DFT results

According to HSE06, a W interstitial (W_i) in 4H-SiC (4H polytype, charge +3, spin 1/2, about Cs symmetry, nucleus: C with 3 Si at 1.87 to 1.97 Å and 1 W at 1.98 Å, 1.98 Å from the atom with the most spin) has a smallest-magnitude principal value of the ¹³C hyperfine tensor of -11.7 MHz, an A(¹³C) principal value (second largest in magnitude) of -17.0 MHz, a principal ¹³C hyperfine coupling constant of largest magnitude of 25.6 MHz and a core contribution to A_iso(¹³C) of -12.5 MHz.